Calculated properties

Zr3Te4S2 (#156) was studied in r2SCAN+rVV10, where its mean Bader charge (Zr) equals 1.89 e, its mean Bader charge (Te) equals -0.84 e and its mean Bader charge (S) equals -1.16 e. Within DFT (r2SCAN), PtAu2Zn (#123) is found to have a mean Bader charge (Pt) of -0.36 e, a mean Bader charge (Au) of -0.19 e and a mean Bader charge (Zn) of 0.75 e. Within DFT (r2SCAN), Ba2NiGe3 (#69) is found to have a mean Bader charge (Ba) of 1.24 e, a mean Bader charge (Ni) of -0.45 e and a mean Bader charge (Ge) of -0.68 e. MgZnBi (C2/m) was studied in r2SCAN+rVV10, where its mean Bader charge (Mg) equals 1.53 e, its mean Bader charge (Zn) equals -0.64 e and its mean Bader charge (Bi) equals -0.89 e. Within DFT (r2SCAN), Bi(SO4)F (#62) is found to have a mean Bader charge (Bi) of 2.28 e, a mean Bader charge (S) of 4.10 e, a mean Bader charge (O) of -1.41 e and a mean Bader charge (F) of -0.76 e. Within DFT (r2SCAN), CaRh6SiSb3 (#187) is found to have a mean Bader charge (Ca) of 1.39 e, a mean Bader charge (Rh) of -0.48 e, a mean Bader charge (Si) of 0.81 e and a mean Bader charge (Sb) of 0.22 e. Within DFT (r2SCAN), Sr2Au3Al6 (#189) is found to have a mean Bader charge (Sr) of 1.41 e, a mean Bader charge (Au) of -2.74 e and a mean Bader charge (Al) of 0.90 e. Sc3Pd2Ga9 (#71) was studied in DFT (r2SCAN), where its mean Bader charge (Sc) equals 1.51 e, its mean Bader charge (Pd) equals -0.86 e and its mean Bader charge (Ga) equals -0.31 e. HfAgB (Cmcm) was studied in DFT (r2SCAN), where its mean Bader charge (Hf) equals 1.64 e, its mean Bader charge (Ag) equals -0.52 e and its mean Bader charge (B) equals -1.12 e. Na3Bi3USe8 (#166) was studied in r2SCAN+rVV10, where its mean Bader charge (Na) equals 0.86 e, its mean Bader charge (Bi) equals 1.20 e, its mean Bader charge (U) equals 1.97 e and its mean Bader charge (Se) equals -1.02 e. Rb4HgBi2 (#166) was studied in r2SCAN+rVV10, where its mean Bader charge (Rb) equals 0.73 e, its mean Bader charge (Hg) equals -0.52 e and its mean Bader charge (Bi) equals -1.19 e. La3YIn12 (P4/mmm) was studied in DFT (r2SCAN), where its mean Bader charge (La) equals 1.22 e, its mean Bader charge (Y) equals 1.47 e and its mean Bader charge (In) equals -0.43 e. Within DFT (r2SCAN), Ti3IrN (#221) is found to have a mean Bader charge (Ti) of 1.53 e, a mean Bader charge (Ir) of -2.65 e and a mean Bader charge (N) of -1.95 e. C11H21AuCl4N2 (#36) was studied in r2SCAN+rVV10, where its mean Bader charge (N) equals -1.31 e, its mean Bader charge (H) equals 0.05 e, its mean Bader charge (Au) equals 0.81 e, its mean Bader charge (C) equals 0.23 e and its mean Bader charge (Cl) equals -0.42 e. Within r2SCAN+rVV10, Cs2Pu3Se6 (#12) is found to have a mean Bader charge (Cs) of 0.80 e, a mean Bader charge (Pu) of 1.79 e and a mean Bader charge (Se) of -1.16 e. zirconium monohydrogen phosphate (#110) was studied in DFT (r2SCAN), where its mean Bader charge (Zr) equals 2.84 e, its mean Bader charge (H) equals 0.65 e, its mean Bader charge (P) equals 3.91 e and its mean Bader charge (O) equals -1.50 e.